Computed values

r2SCAN meta-GGA predicts that Cu diffusion in fcc Rh (bulk) (remark: this method missed its lab check) has an energy of the substitutional Cu above the most stable state of Cu there of 0.00 eV and an energy of the pair of substitutional Cu and a vacancy on Rh sites above the most stable state of Cu there of 1.79 eV.